Computed values

formula	symmetry	system	method	result
CaGaSbO	R3m, rhombohedral	-	r²SCAN+rVV10	D$_{calc}$ 4.81 g/cc; cohesive energy 4.34 eV/atom
CaHf$_{4}$O$_{9}$(20$\bar{1}$) surface	P$\bar{1}$, triclinic	-	r²SCAN	surface energy σ 1.10 J/m^2
ZrTeO5	C2/c	-	DD-r²SCANH with spin-orbit coupling	calculated band-gap energy 4.80 eV
AlTiTe$_{3}$Cl	Pm, monoclinic	-	r²SCAN+D4	V/N 30.6 Å³ per atom
LaNi$_{3}$In$_{2}$	P6/mmm, hexagonal	-	r²SCAN	formation energy from the elements -0.31 eV/atom
AgMg6GaS8	Cm	-	the study of doping limits (r²SCAN, against HSE06's band edges)	Fermi-level limit for hole doping, measured upward from the top of the valence band 0.77 eV; E$_{C}$ − E$_{F}$ at the n-type doping limit 0.89 eV; min(n-type doping limit below CBM, p-type doping limit above VBM) 0.77 eV
ScMgPt$_{2}$(110) surface	Fm$\bar{3}$m, cubic	-	r²SCAN	work function Φ 4.00 eV
vanadium monoxide(010) surface	Pmmn, orthorhombic	-	the study of adsorption in HSE06 (starting from r²SCAN's structures)	CO adsorption energy (HSE06) -1.05 eV; H$_{2}$O adsorption energy (HSE06) -0.54 eV; HSE06 adsorption energy difference (CO minus H$_{2}$O) -0.51 eV
AcNi2As2	P4/nmm	(102) surface, no spin	r²SCAN	surface energy σ 0.98 J/m^2
Sc5Te8	C2/m	-	r²SCAN+rVV10	D$_{calc}$ 5.28 g/cc; energy relative to competing phases 29 meV/atom; cohesive energy 4.52 eV/atom; density of states at the Fermi level 0.28 per eV per atom
NaBTeO$_{5}$	Pna2$_{1}$, orthorhombic	-	r²SCAN	net spin moment 0.00 Bohr magnetons per atom
Hf$_{6}$AgC$_{4}$S$_{4}$	P2/m, monoclinic	-	r²SCAN	V/N 16.1 Å³ per atom
CaRhTe3	P21/c	-	r²SCAN	D$_{calc}$ 6.10 g/cc; energy relative to competing phases 123 meV/atom; cohesive energy 3.79 eV/atom; density of states at the Fermi level 0.35 per eV per atom
Na$_{2}$MgPt$_{3}$	P6$_{3}$/mmc, hexagonal	-	r²SCAN	formation energy from the elements -0.55 eV/atom
Sr2NiO3	Immm	-	HSE06	calculated minimum direct band gap 2.86 eV; bandgap calculated with spin–orbit coupling (SOC) 2.75 eV
Zr$_{2}$Re$_{7}$N$_{14}$	Cmcm, orthorhombic	-	r²SCAN	V/N 11.5 Å³ per atom